Simulation summary

[PBE0] NbZrAcO6 (P21/c): mean atomic volume = 14.6 Å³/atom
[Boltzmann equation in the hybrid HSE06] V2Mg4O9 (P-3c1): off-diagonal fraction κOD/κL at room temperature from phonon Boltzmann transport at the HSE06 level = 19.05 %, κph anisotropy ratio (max/min, 300 K, HSE06-BTE) = 1.19, lowest principal lattice thermal conductivity κ_lat at room temperature with the HSE06 hybrid functional = 4.60 W m⁻¹ K⁻¹, HSE06-BTE average phonon linewidth normalized by frequency at room temperature = 2.88 %, orientationally averaged κph at room temperature from the BTE with HSE06 force constants = 4.85 W m⁻¹ K⁻¹
[HSE06] LaSbO4 (P21/c): net magnetic moment μ = 0.00 Bohr magnetons per atom
[r2SCAN+D4] TiSe2 (R-3m), (0001) slab: workfunction = 5.50 eV
[r2SCAN+U] V2Ti2BeMgO8 (P21): formation energy from the elements = -2.90 eV atom⁻¹
[r²SCAN] Ti3ZrCa4Si4O20 (P-1), (11-1) slab: ionization potential (IP) = 6.73 eV
[rev-vdW-DF2] GeS (Cmcm): ρ = 4.29 g/cc, energy relative to the most stable decomposition products = 41 meV atom⁻¹ [expt.: GeS (amorphous): density = 3.31 g/cm³ (red-brown form, specific gravity)]
[HSE06+D3] SnBaSeS2 (Pnma): theoretical lowest direct bandgap = 1.47 eV, theoretical band-gap energy (incl. SOC) = 1.34 eV, ρ = 5.41 g/cc, energy relative to the most stable decomposition products = 18 meV atom⁻¹
[HSE06] WS4 (Ibam): theoretical band gap = 0.00 eV
[r²SCAN] Ga2ZnCo4Fe4Ti (I-4m2): mean atomic volume = 12.0 Å³/atom
[r²SCAN] InRu3Sc2 (P-3m1), (11-20) slab: surface energy γ = 1.84 J/m^2
[r2SCAN+rVV10] PdBa4Sb2 (I-42d), (001) slab: surface energy γ = 0.62 J/m^2
[Boltzmann equation in r2SCAN] orthorhombic HfCaO3 (Pnma): ratio of coherence conductivity κc to total lattice thermal conductivity κL at room temperature (BTE with the r2SCAN functional) = 10.08 %, ratio of largest to smallest principal lattice thermal conductivity at room temperature from the phonon Boltzmann equation at the r²SCAN level = 1.17, lowest principal lattice thermal conductivity at room temperature from the phonon Boltzmann equation with r2SCAN force constants = 4.48 W m⁻¹ K⁻¹, mean fractional phonon linewidth at room temperature from r²SCAN Boltzmann transport calculations = 2.35 %, r²SCAN-calculated mean κph at room temperature = 4.9 W m⁻¹ K⁻¹
[GW (G0W0@r2SCAN)] Y4C3 (I-43d), start: r²SCAN: theoretical band gap = 1.02 eV
[r2SCAN+U+rVV10] CuCON2BF4 (Cm), (100) slab: surface energy γ = 0.05 J/m^2
[r2SCAN+U] K2Ti3O7 (P21/m): ρ = 3.44 g/cc, energy relative to the most stable decomposition products = -6 meV atom⁻¹
[r²SCAN] Zr5Al3C (P63/mcm), (11-22) surface: surface energy γ = 1.85 J/m^2
[r2SCAN+rVV10] ZrAlScMgDy4O12 (P-1) (remark: 4f moments left out): net magnetic moment μ = 0.00 Bohr magnetons per atom
[r²SCAN] ZrSi2O6 (C2/c), (100) slab: surface energy γ = 1.04 J/m^2
[r²SCAN] PtPdLiSb (P4/nmm): mean atomic volume = 15.9 Å³/atom
[r²SCAN] HfSc3N4 (Pm-3m): ρ = 6.73 g/cc, energy relative to the most stable decomposition products = 8 meV atom⁻¹, DOS at EF = 0.14 per eV per atom
[r2SCAN+rVV10] La3Bi2Te3 (P63/mcm): K0 = 48 GPa
[r²SCAN] AgZn7Al4 (P-3m1): formation energy from the elements = 0.01 eV atom⁻¹
[r2SCAN with independent particles and HSE06's gap, where absorption reaches 1 per μm] AlGaTe3 (Cmc21), gap: HSE06, wavelength: 589, thickness: 500 (remark: 1.05 eV above the gap): photon energy at which the absorption coefficient reaches 1 μm⁻¹ = 1.69 eV